Simulation summary

Ti2Pt2GaSb (space group I-42d) was studied in PBEsol (remark: doubtful), where its orientationally averaged electronic relative permittivity ε_r,∞ equals 20.24, its lattice thermal conductivity at room temperature, averaged over x, y and z equals 15.90 W m⁻¹ K⁻¹, its lattice thermal conductivity perpendicular to the c axis at room temperature equals 16.24 W m⁻¹ K⁻¹, its lattice thermal conductivity parallel to c (300 K) equals 15.22 W m⁻¹ K⁻¹, its orientation-averaged phonon thermal conductivity at room temperature for isotopically pure material equals 16.07 W m⁻¹ K⁻¹ and its n_∞ (orientational average) equals 4.499. Within LDA, cubic magnesium hexafluorotitanate (space group Fm3̄m) is found to have an orientationally averaged electronic relative permittivity ε_r,∞ of 2.248, a n_∞ (orientational average) of 1.499 and an extraordinary minus ordinary refractive index of 0.000.